DFT results

Pb2Cd4SSe5 in P3m1 by HSE -> cell parameter a 4.348 Å, lattice parameter c 23.01 Å, density ρ 5.691 g/cm^3, mean distance to the closest neighbouring atom 2.705 Å
tetragonal CoLaPtSi₂ in P4/nmm, same cell size and shape as LaIrPtSi₂ by GGA-PBEsol -> magnetization M 0.1 Bohr magnetons per atom
GaAl5P6 in P31m, -0.5% uniaxial strain along [11-20] by HSE06@PBE -> calculated bandgap energy 2.4 eV
orthorhombic CuNa₂S₄Sb in Amm2 by r²SCAN -> maximum distance from Cu to its first-shell neighbors 2.439 Å
rhombohedral C₃Sn₂Zr₅ in R-3m by HSE -> E_form -1.0 eV per atom
hexagonal BaCo₂Si in P6₃/mmc, ε_biax = -3.6% in the (0001) plane by GGA-PBEsol (remark: doubtful) -> E_MCA (positive: easy axis, negative: easy plane) -0.021 meV/atom
tetragonal Cs₂F₅Ir in P4/mmm by r²SCAN+rVV10 -> E_form -2.4 eV per atom
tetragonal AlTa₂ in I4/mmm by rSCAN (remark: doubtful: it includes the strain energy of another functional's geometry) -> E_form -0.2 eV per atom; vs measured: AlTa2 (P42/mnm): formation enthalpy -34.2 kJ/mol, or -0.118 eV/atom (298 K, Knudsen effusion mass spectrometry)
pyrite-type N₂Pt, ε_biax = +0.8% in the (001) plane by r²SCAN+D3(BJ)+SOC -> elastic strain energy 3.105 meV/atom, average in-plane normal stress (+ tensile, − compressive) 6.587 GPa
LiNi2 in Fd-3m by OFR2 -> density of states within about 0.2 eV of the Fermi energy 0.750 states/eV per atom
tetragonal GeMn₂W in P4/mmm, ε_biax = +0.75% in the (001) plane by r²SCAN-L -> cell volume per atom 13 Å³ per atom
monoclinic C₄H₁₂Br₄CuN₂ in C2/c, under 12 GPa by rVV10 -> cell volume per atom 9 Å³ per atom
tetragonal HfIr₂Sc in P4₂/mmc, +2.4% [100] uniaxial strain by HSE -> uniaxial stress σ (positive in tension) 0.034 GPa
monoclinic AlAu₂Ca₂Ga₃ in Cm, +3.6% [100] uniaxial strain by GGA-PBEsol -> calculated bandgap energy 0.0 eV
cubic BaNbO₃, under 6 GPa by vdW-DF-cx -> density of states within about 0.2 eV of the Fermi energy 0.236 states/eV per atom
rhombohedral Br₂H₂Se₂TiZr in R3m, ε_biax = -1.5% in the (0001) plane by r²SCAN+D3(BJ) -> elastic strain energy 5.376 meV/atom, average in-plane normal stress (+ tensile, − compressive) -3.219 GPa
tetragonal O₄Os in I-42m, under 4 GPa by MVS -> CBM effective mass 1.71 m₀
tetragonal Au₂Cd₂La in I4/mmm by HSE -> cell volume per atom 24 Å³ per atom
trigonal Al₅InP₃Sb₃ in P3m1, ε_biax = -1.6% in the (0001) plane by rSCAN -> calculated bandgap energy 0.0 eV
Al2TeO6 in P-31m, -3% biaxial strain in the (11-20) plane by HSE -> CBM effective mass 0.38 m₀
cubic SnTe in Pm-3m, under 4 GPa by WC -> density of states within about 0.2 eV of the Fermi energy 0.653 states/eV per atom, average Fermi velocity 9.186 10⁵ m/s
monoclinic Pd₄TiV in C2/m by GGA-PBEsol (remark: without LO-TO splitting) -> maximum zone-center phonon frequency (no LO-TO splitting) 268 cm-1
monoclinic MoSe₆Sr₃ in P2₁/c by PET-MAD-S 1.6 (machine-learned potential) (remark: without LO-TO splitting) -> maximum zone-center phonon frequency (no LO-TO splitting) 226 cm-1
monoclinic AlAs₇Ga₂In₄ in C2, (001)-plane biaxial strain: +1.6%, cell clamped out of plane by HSE -> calculated direct gap E_g,dir 0.656 eV, elastic strain energy 6.042 meV/atom, average in-plane normal stress (+ tensile, − compressive) 2.244 GPa